Calculated properties

Ce3 N2 Te2 (space group C2/m) by DFT (r2SCAN) → Ce 5d contribution to N(EF) in states per eV per Ce atom 0.11, Ce 4f contribution to N(EF) in states per eV per Ce atom 3.52, N 2p contribution to N(EF) in states per eV per N atom 0.017, Te 5s contribution to N(EF) in states per eV per Te atom 0.002, Te 5p contribution to N(EF) in states per eV per Te atom 0.043
Ir3 Mn1 (space group Pmm2) by DFT (r2SCAN) → Mn 3d contribution to N(EF) in states per eV per Mn atom 0.38, Ir 5d contribution to N(EF) in states per eV per Ir atom 0.72
Al3 Nb1 Zr4 (space group I4/mcm) by DFT (r2SCAN) → Zr 4d contribution to N(EF) in states per eV per Zr atom 0.76, Nb 4d contribution to N(EF) in states per eV per Nb atom 0.82, Al 3p contribution to N(EF) in states per eV per Al atom 0.23
orthorhombic Ni2Ge by DFT (r2SCAN) → Ni 3d contribution to N(EF) in states per eV per Ni atom 0.55, Ge 4s contribution to N(EF) in states per eV per Ge atom 0.038, Ge 4p contribution to N(EF) in states per eV per Ge atom 0.30
Au1 Co1 Mn2 (space group P4/mmm) by DFT (r2SCAN) → Mn 3d contribution to N(EF) in states per eV per Mn atom 0.19, Co 3d contribution to N(EF) in states per eV per Co atom 0.21, Au 5d contribution to N(EF) in states per eV per Au atom 0.065
SrCu4Zn4 (space group I4/m) by DFT (r2SCAN) → Sr 4d contribution to N(EF) in states per eV per Sr atom 0.65, Cu 3d contribution to N(EF) in states per eV per Cu atom 0.087, Zn 3d contribution to N(EF) in states per eV per Zn atom 0.008
Ni1 Si2 Sr2 (space group C2/m) by DFT (r2SCAN) → Sr 4d contribution to N(EF) in states per eV per Sr atom 0.48, Ni 3d contribution to N(EF) in states per eV per Ni atom 0.52, Si 3p contribution to N(EF) in states per eV per Si atom 0.50
Al3 Ge2 Ir1 Mg3 (space group P-62m) by DFT (r2SCAN) → Ir 5d contribution to N(EF) in states per eV per Ir atom 0.25, Al 3p contribution to N(EF) in states per eV per Al atom 0.40, Ge 4s contribution to N(EF) in states per eV per Ge atom 0.028, Ge 4p contribution to N(EF) in states per eV per Ge atom 0.77
Pd12 Sc1 Zr3 (space group P4/mmm) by DFT (r2SCAN) → Sc 3d contribution to N(EF) in states per eV per Sc atom 0.097, Zr 4d contribution to N(EF) in states per eV per Zr atom 0.13, Pd 4d contribution to N(EF) in states per eV per Pd atom 0.015
Ga1 Ni9 Sr2 (space group Cmmm) by DFT (r2SCAN) → Sr 4d contribution to N(EF) in states per eV per Sr atom 0.18, Ni 3d contribution to N(EF) in states per eV per Ni atom 0.82, Ga 4s contribution to N(EF) in states per eV per Ga atom 0.048, Ga 4p contribution to N(EF) in states per eV per Ga atom 0.28
MgCu5Ga2 (space group P4/mmm) by DFT (r2SCAN) → Cu 3d contribution to N(EF) in states per eV per Cu atom 0.087, Ga 4s contribution to N(EF) in states per eV per Ga atom 0.070, Ga 4p contribution to N(EF) in states per eV per Ga atom 0.43
In2 O1 Y6 (space group Fm-3m) by DFT (r2SCAN) → Y 4d contribution to N(EF) in states per eV per Y atom 0.91, In 5s contribution to N(EF) in states per eV per In atom 0.004, In 5p contribution to N(EF) in states per eV per In atom 0.14, O 2p contribution to N(EF) in states per eV per O atom 0.086
Bi2 Zr1 (space group Pnnm) by r²SCAN+rVV10 → Zr 4d contribution to N(EF) in states per eV per Zr atom 0.32, Bi 6s contribution to N(EF) in states per eV per Bi atom 0.011, Bi 6p contribution to N(EF) in states per eV per Bi atom 0.14
BaGa3Sn (space group I4mm) by DFT (r2SCAN) → Ba 5d contribution to N(EF) in states per eV per Ba atom 0.16, Ga 4s contribution to N(EF) in states per eV per Ga atom 0.069, Ga 4p contribution to N(EF) in states per eV per Ga atom 0.19, Sn 5s contribution to N(EF) in states per eV per Sn atom 0.020, Sn 5p contribution to N(EF) in states per eV per Sn atom 0.14
Ca1 Pd3 (space group Pm-3m) by DFT (r2SCAN) → Ca 3d contribution to N(EF) in states per eV per Ca atom 0.12, Pd 4d contribution to N(EF) in states per eV per Pd atom 0.80
Ba6 Ca2 Sr1 (space group Fmmm) by DFT (r2SCAN) → Ba 5d contribution to N(EF) in states per eV per Ba atom 0.74, Sr 4d contribution to N(EF) in states per eV per Sr atom 0.54, Ca 3d contribution to N(EF) in states per eV per Ca atom 0.37
B2 Mn2 Si1 (space group Cmmm) by DFT (r2SCAN) → Mn 3d contribution to N(EF) in states per eV per Mn atom 0.32, Si 3p contribution to N(EF) in states per eV per Si atom 0.066, B 2p contribution to N(EF) in states per eV per B atom 0.045
Al1 Ca2 Zn3 (space group Fmmm) by DFT (r2SCAN) → Ca 3d contribution to N(EF) in states per eV per Ca atom 0.62, Zn 3d contribution to N(EF) in states per eV per Zn atom 0.009, Al 3p contribution to N(EF) in states per eV per Al atom 0.87
Al3 Ga3 Zr2 (space group Pmmm) by DFT (r2SCAN) → Zr 4d contribution to N(EF) in states per eV per Zr atom 0.76, Ga 4s contribution to N(EF) in states per eV per Ga atom 0.10, Ga 4p contribution to N(EF) in states per eV per Ga atom 0.24, Al 3p contribution to N(EF) in states per eV per Al atom 0.20
Ir1 O1 Y3 (space group Cmcm) by DFT (r2SCAN) → Y 4d contribution to N(EF) in states per eV per Y atom 0.73, Ir 5d contribution to N(EF) in states per eV per Ir atom 0.27, O 2p contribution to N(EF) in states per eV per O atom 0.031
Ce1 P2 Pt4 (space group Pnma) by DFT (r2SCAN) → Ce 5d contribution to N(EF) in states per eV per Ce atom 0.29, Ce 4f contribution to N(EF) in states per eV per Ce atom 1.10, Pt 5d contribution to N(EF) in states per eV per Pt atom 0.27, P 3p contribution to N(EF) in states per eV per P atom 0.25
Ac1 Ba2 N4 Pa1 (space group P2/m) by DFT (r2SCAN) → Ba 5d contribution to N(EF) in states per eV per Ba atom 0.041, Ac 6d contribution to N(EF) in states per eV per Ac atom 0.024, Ac 5f contribution to N(EF) in states per eV per Ac atom 0.006, Pa 6d contribution to N(EF) in states per eV per Pa atom 0.008, Pa 5f contribution to N(EF) in states per eV per Pa atom 0.011, N 2p contribution to N(EF) in states per eV per N atom 0.068
La1 S2 Sc1 (space group R-3m) by DFT (r2SCAN) → La 5d contribution to N(EF) in states per eV per La atom 0.70, La 4f contribution to N(EF) in states per eV per La atom 0.19, Sc 3d contribution to N(EF) in states per eV per Sc atom 0.71, S 3p contribution to N(EF) in states per eV per S atom 0.062
Au2 Ba1 Ca2 (space group I4/mmm) by DFT (r2SCAN) → Ba 5d contribution to N(EF) in states per eV per Ba atom 0.74, Ca 3d contribution to N(EF) in states per eV per Ca atom 0.43, Au 5d contribution to N(EF) in states per eV per Au atom 0.045